Computed values

Within ωB97M-V//PBE0-D3(BJ), the gas-phase reaction IrCp(C2H4)2 + NH3 → Ir(NH2)(C2H4)2 + CpH (remark: not checked against measurements) is found to have a reaction enthalpy at 298 K of 226.8 kJ/mol, a Gibbs energy of reaction at 298 K and 1 bar of 216 kJ/mol, a Gibbs energy of reaction at 500 K and 1 bar of 207 kJ/mol and a Gibbs energy of reaction at 700 K and 1 bar of 199 kJ/mol.

Within optB88-vdW//PBE0-D3(BJ), the gas-phase reaction WCl6 → WCl5 + Cl (remark: spin-orbit coupling is treated only roughly) is found to have a reaction enthalpy at 298 K of 254.7 kJ/mol.